Crystal  Symmetry  System  Theory  Remark  Result
AlAuB4  P6/mmm  -  MACE-MPA-0 (machine-learned potential)  doubtful: the cell is unstable against strain in DFT  elastic constant C11 334.4 GPa; elastic constant C12 193.0 GPa; elastic constant C13 113.8 GPa; elastic constant C33 92.71 GPa; elastic constant C44 -816.3 GPa
Ac2SeTeBr2  P-3m1  -  DFT (PBEsol)  doubtful: the cell is unstable against strain in DFT  elastic constant C11 69.89 GPa; elastic constant C12 95.44 GPa; elastic constant C13 22.51 GPa; elastic constant C33 61.83 GPa; elastic constant C44 14.42 GPa
Pt5CuAl4  No. 123  on the lattice of Ni5CuAl4  PET-OMat-S (machine-learned potential)  -  elastic constant C11 413.4 GPa; elastic constant C12 459.6 GPa; elastic constant C13 471.4 GPa; elastic constant C33 409.9 GPa; elastic constant C44 184.3 GPa
WPt3  No. 223  -  DFT (r2SCAN)  doubtful: the cell is unstable against strain in DFT  elastic constant C11 555.8 GPa; elastic constant C12 160.1 GPa; elastic constant C44 -11.42 GPa
Ba3PbO5  No. 215  -  DFT (PBEsol)  doubtful: the cell is unstable against strain in DFT  elastic constant C11 78.00 GPa; elastic constant C12 63.32 GPa; elastic constant C44 -10.01 GPa
AgAuNiSn  No. 156  -  MACE-MPA-0 (machine-learned potential)  -  elastic constant C11 69.44 GPa; elastic constant C12 69.45 GPa; elastic constant C13 89.74 GPa; elastic constant C33 141.0 GPa; elastic constant C44 33.24 GPa
TiSi  No. 123  on the lattice of TiAl  PET-OMAD-S (machine-learned potential)  -  elastic constant C11 181.4 GPa; elastic constant C12 4.39 GPa; elastic constant C13 28.85 GPa; elastic constant C33 172.0 GPa; elastic constant C44 50.65 GPa
TiC  No. 187  on the lattice of MoC  PET-OMat-S (machine-learned potential)  -  elastic constant C11 385.1 GPa; elastic constant C12 174.7 GPa; elastic constant C13 131.5 GPa; elastic constant C33 506.3 GPa; elastic constant C44 -17.67 GPa
Sr3Lu2O5Te  P4/mmm  on the lattice of Sr3Sc2O5Te  SevenNet-l3i5 (machine-learned potential)  -  elastic constant C11 68.03 GPa; elastic constant C12 218.6 GPa; elastic constant C13 71.14 GPa; elastic constant C33 103.7 GPa; elastic constant C44 27.84 GPa
CdHfN2  No. 156  on the lattice of ZnHfN2  DFT (LDA)  -  elastic constant C11 480.7 GPa; elastic constant C12 226.2 GPa; elastic constant C13 256.4 GPa; elastic constant C33 506.7 GPa; elastic constant C44 -116.0 GPa
BeCaO2  I-42d  -  MACE-MPA-0 (machine-learned potential)  -  elastic constant C11 270.2 GPa; elastic constant C12 84.49 GPa; elastic constant C13 88.96 GPa; elastic constant C33 99.70 GPa; elastic constant C44 71.32 GPa
Pb2CdBi2  No. 139  -  DFT (PBEsol)  doubtful: the cell is unstable against strain in DFT  elastic constant C11 20.02 GPa; elastic constant C12 31.04 GPa; elastic constant C13 33.44 GPa; elastic constant C33 63.22 GPa; elastic constant C44 -21.80 GPa
In2Se  Pn-3m  -  CHGNet 0.3.0 (machine-learned potential)  -  elastic constant C11 13.62 GPa; elastic constant C12 16.53 GPa; elastic constant C44 -2.82 GPa
Na2CaGe  No. 225  -  PET-OMAD-S (machine-learned potential)  -  elastic constant C11 21.33 GPa; elastic constant C12 26.28 GPa; elastic constant C44 28.48 GPa
Ta8Pb  No. 139  -  DFT (PBEsol)  doubtful: the cell is unstable against strain in DFT  elastic constant C11 191.7 GPa; elastic constant C12 198.8 GPa; elastic constant C13 161.0 GPa; elastic constant C33 260.6 GPa; elastic constant C44 87.49 GPa
Cs2CuIrBr6  No. 225  -  MACE-MPA-0 (machine-learned potential)  -  elastic constant C11 9.15 GPa; elastic constant C12 29.55 GPa; elastic constant C44 13.51 GPa
TiRhCuSn  F-43m  -  DFT (PBEsol)  doubtful: the cell is unstable against strain in DFT  elastic constant C11 165.1 GPa; elastic constant C12 175.9 GPa; elastic constant C44 70.71 GPa
SrHfP2O8  No. 147  -  MACE-MPA-0 (machine-learned potential)  -  elastic constant C11 -23.38 GPa; elastic constant C12 265.3 GPa; elastic constant C13 25.00 GPa; elastic constant C33 69.93 GPa; elastic constant C44 -43.90 GPa
Pb2NbIrO6  Fm-3m  on the lattice of Ba2NbIrO6  DFT (PBEsol)  -  elastic constant C11 293.6 GPa; elastic constant C12 111.8 GPa
Zr6C2N  No. 162  -  DFT (r2SCAN)  doubtful: the cell is unstable against strain in DFT  elastic constant C11 281.4 GPa; elastic constant C12 42.28 GPa; elastic constant C13 62.34 GPa; elastic constant C33 253.5 GPa; elastic constant C44 -4.74 GPa
PbHgZnSe3  No. 156  -  PET-OMat-S (machine-learned potential)  -  elastic constant C11 44.28 GPa; elastic constant C12 33.74 GPa; elastic constant C13 26.16 GPa; elastic constant C33 58.89 GPa; elastic constant C44 -17.97 GPa
Cd3PbTe4  P-43m  -  MACE-MPA-0 (machine-learned potential)  -  elastic constant C11 35.15 GPa; elastic constant C12 26.56 GPa; elastic constant C44 -3.72 GPa
Ta2Cd  No. 139  -  hybrid DFT (HSE06)  doubtful: differences from other cells or methods may come from unequal k-meshes, smearings or other settings  elastic constant C11 171.6 GPa; elastic constant C12 195.9 GPa; elastic constant C13 105.6 GPa; elastic constant C33 186.7 GPa; elastic constant C44 114.8 GPa
Be3PbS4  No. 215  -  PBEsol+D3(BJ)  doubtful: the cell is unstable against strain in DFT  elastic constant C11 97.80 GPa; elastic constant C12 62.04 GPa; elastic constant C44 -36.15 GPa
Pb4PtS2Se3  No. 160  -  PET-OMat-S (machine-learned potential)  -  elastic constant C11 -371.2 GPa; elastic constant C12 489.6 GPa; elastic constant C13 44.68 GPa; elastic constant C33 67.84 GPa; elastic constant C44 -40.34 GPa
VCu  No. 221  -  PET-OMat-S (machine-learned potential)  doubtful: the cell is unstable against strain in DFT  elastic constant C11 117.8 GPa; elastic constant C12 168.8 GPa; elastic constant C44 91.51 GPa
PdIrSi2  P4mm  -  MACE-MPA-0 (machine-learned potential)  -  elastic constant C11 165.1 GPa; elastic constant C12 181.7 GPa; elastic constant C13 128.6 GPa; elastic constant C33 296.5 GPa; elastic constant C44 74.34 GPa
Re2SSe3  No. 156  -  r²SCAN+D3(BJ)  doubtful: the cell is unstable against strain in DFT  elastic constant C11 6.34 GPa; elastic constant C12 81.58 GPa; elastic constant C13 12.85 GPa; elastic constant C33 55.92 GPa; elastic constant C44 17.82 GPa
CoAu2CuIn2  No. 156  -  PET-OMat-S (machine-learned potential)  -  elastic constant C11 141.3 GPa; elastic constant C12 87.40 GPa; elastic constant C13 75.72 GPa; elastic constant C33 111.3 GPa; elastic constant C44 14.59 GPa
HfAlIr2  No. 225  -  hybrid DFT (HSE06)  doubtful: the cell is unstable against strain in DFT  elastic constant C11 -56.50 GPa; elastic constant C12 383.0 GPa; elastic constant C44 90.35 GPa
Cu6Sn  No. 166  -  GFN1-xTB (tight binding)  -  elastic constant C11 147.2 GPa; elastic constant C12 81.45 GPa; elastic constant C13 63.68 GPa; elastic constant C33 151.9 GPa; elastic constant C44 20.17 GPa
HfTaW2Ge2  No. 99  -  hybrid DFT (HSE06)  doubtful: the cell is unstable against strain in DFT  elastic constant C11 197.4 GPa; elastic constant C12 281.6 GPa; elastic constant C13 142.6 GPa; elastic constant C33 397.3 GPa; elastic constant C44 79.23 GPa